Computed values

1. barium cyanamide [R-3c], Ba-site Ca, on 1 of 12 sublattice sites: r2SCAN+SOC (remark: doubtful: it includes the strain energy of another functional's geometry) energy of substitution -0.04 eV